DFT results

SevenNet-l3i5 (machine-learned potential) run on monoclinic InGa2AlP4 (C2) finished: energy of mixing from In3AlP4 and Ga3AlP4 in the I-42m structure = 4.675 meV/atom